Computed values

A neutral V<sub>Ga</sub> center (7-fold site) in Ga<sub>7</sub>Cu<sub>2</sub>Y<sub>3</sub> (C2/m) (36-atom cell, from the pure elements) was studied in DFT-PBEsol (remark: doubtful: it relaxed to a cell whose proportions differ from the given one's by over 8%), where its formation energy E<sub>f</sub> equals 1.71 eV.

A neutral Se vacancy (site 3 of 3) in Sc6BSe5 (C2/m) (36-atom cell, from the pure elements) was studied in DFT (LDA) (remark: doubtful: it includes the strain energy of another functional's geometry), where its formation energy E<sub>f</sub> equals 4.44 eV.